KEuO2 (R-3m): theory against experiment

### Lattice constant a
| source | value | notes |
|---|---|---|
| measured | 3.53 Å | α-NaFeO2 type, X-ray powder diffraction |
| PBEsol | 3.523 Å | calculated |

### Density
| source | value | notes |
|---|---|---|
| measured | 5.47 g/cm³ | α-NaFeO2 type, powder, directly measured, not X-ray density |
| PBEsol | 5.605 g/cm³ | calculated |
| HSE06 | 5.49 g/cm³ | calculated |
| r²SCAN | 5.49 g/cm³ | calculated |

### Lattice constant c
| source | value | notes |
|---|---|---|
| measured | 18.58 Å | α-NaFeO2 type, X-ray powder diffraction |
| PBEsol | 18.45 Å | calculated |